Rb2SnO2 [P2_12_12_1], at 300 K
functional: r²SCAN
lattice thermal conductivity (a): 0.89 W/(m K)
lattice thermal conductivity (b): 0.85 W/(m K)
lattice thermal conductivity (c): 0.55 W/(m K)